## Nb2Ni3CdSn3 [I-4m2, tetragonal]
r²SCAN results
volumetric mass density: 8.39 g/cm³
E_hull (compound itself excluded from the hull): 25 meV/atom
atomization energy per atom: 4.41 eV atom⁻¹
DOS at EF: 0.13 per eV per atom

## Tl3CrS4 [I-43m, cubic]
r2SCAN+rVV10 results
volumetric mass density: 6.41 g/cm³
E_hull (compound itself excluded from the hull): 67 meV/atom
atomization energy per atom: 3.41 eV atom⁻¹
DOS at EF: 0.18 per eV per atom

## Sc2Ni3Be7 [P6/mmm, hexagonal]
r²SCAN results
ΔEf: -0.27 eV atom⁻¹

## TiNb3Ru4 [Im-3m, cubic]
PBE results
volumetric mass density: 9.68 g/cm³
E_hull (compound itself excluded from the hull): 24 meV/atom
atomization energy per atom: 6.97 eV atom⁻¹
DOS at EF: 1.46 per eV per atom

## Ca2AgZn2P3 [P63/mmc, hexagonal]
r²SCAN results
volumetric mass density: 4.29 g/cm³
E_hull (compound itself excluded from the hull): 39 meV/atom
atomization energy per atom: 3.34 eV atom⁻¹

## MnCuGe [P4/nmm, tetragonal]
r²SCAN results
net magnetic moment μ: 0.00 Bohr magnetons per atom

## NaNO [P-1, triclinic]
r2SCANh results
mean atomic volume: 11.5 Å3/atom

## RbGdRu4P4 [P4/mmm, tetragonal]
r²SCAN results
maximum local moment m_max: 7.04 μB
saturation magnetisation μ_0M_s: 0.00 T
spin polarization ratio at the Fermi energy (absolute value): 0.0 %

## YNiAl2Si [Cmmm, orthorhombic]
r²SCAN results
mean atomic volume: 17.8 Å3/atom

## ThVB4 [Cmmm]
PBE results
net magnetic moment μ: 0.00 Bohr magnetons per atom

## Ge2Sb2Te4Se [P3m1, trigonal]
r2SCAN+D4 results
exfoliation energy normalised by in-plane area: 16.9 meV/Å²

## Sr2MnVO6 [Fm-3m, cubic]
r2SCAN+U results
mean atomic volume: 11.6 Å3/atom

## Ruddlesden–Popper Cs2SnI2Cl2
HSEsol results
mean atomic volume: 41.3 Å3/atom

## Ba2Zn [I4/mmm, tetragonal]
r²SCAN results
ΔEf: -0.15 eV atom⁻¹

## BaCd2WO6 [R3, rhombohedral]
PBE0 results
ΔEf: -1.96 eV atom⁻¹

## mohite (Cu2SnS3)
HSE06 results
calculated band gap: 0.59 eV